Calculated properties

Crystal & Case & Theory & Remark & Result \\
\hline
gaseous H2O2⁺ & doublet, cation of: hydrogen peroxide & ωB97X-D3(BJ) & - & zero-point energy 0.749 eV \\
gaseous InCl2(OtBu)⁻ & doublet, anion of: (tert-butoxo)dichloroindium & ωB97X-D3(BJ) & - & zero-point energy 3.460 eV \\
gaseous TiCl2(NEtMe)⁺ & singlet, rearranged, cation of: dichloro(ethylmethylamido)titanium & ωB97X-D3(BJ) & - & zero-point energy 3.101 eV \\
gaseous CH2FO⁺ & singlet, rearranged, cation of: fluoromethoxy radical & ωB97X-D3(BJ) & - & zero-point energy 0.927 eV; lowest harmonic wavenumber ν̃_min 625 1/cm; maximum harmonic vibrational wavenumber 3593 1/cm \\
gaseous Rh(OMe)2 & name: dimethoxorhodium & ωB97X-D3(BJ) & - & zero-point energy 2.210 eV \\
gaseous GeCl(NH2)2 & name: diamidochlorogermanium & ωB97X-D3(BJ) & - & zero-point energy 1.443 eV; lowest harmonic wavenumber ν̃_min 155 1/cm; maximum harmonic vibrational wavenumber 3671 1/cm \\
gaseous Rh(Me-amd)(C2H4) & name: (N,N'-dimethylacetamidinato)(ethylene)rhodium & ωB97X-D3(BJ) & - & zero-point energy 5.066 eV \\
gaseous Ni(CO)3(CNMe)⁺ & doublet, cation of: tricarbonyl(methyl isocyanide)nickel & ωB97X-D3(BJ) & - & zero-point energy 1.918 eV \\
gaseous GeH(NH2)⁺ & doublet, cation of: amidohydridogermanium & ωB97X-D3(BJ) & - & zero-point energy 0.874 eV; lowest harmonic wavenumber ν̃_min 432 1/cm; maximum harmonic vibrational wavenumber 3652 1/cm \\
gaseous V(O)Me3⁺ & doublet, rearranged, cation of: trimethyloxovanadium & ωB97X-D3(BJ) & - & zero-point energy 3.115 eV \\
gaseous SeOF2⁺ & doublet, cation of: difluorooxoselenium & ωB97X-D3(BJ) & - & zero-point energy 0.200 eV \\
gaseous W(C6H6)⁻ & doublet, anion of: (benzene)tungsten & ωB97X-D3(BJ) & a ground state's spin is unsure & zero-point energy 2.720 eV \\